Task: estimate the PBEsol on HSE06 geometries result for the Na–N complex (Na_Mg–N_O) in rock-salt MgO (charge +3, spin 1/2, about C1 symmetry, nucleus: Mg with 5 O at 1.87 to 2.47 Å and 1 N at 1.96 Å, 1.96 Å from the atom with the most spin).
Answer: ²⁵Mg quadrupolar coupling constant C_Q 12.4 MHz and atomic spin population (Voronoi partitioning) 0.024 electrons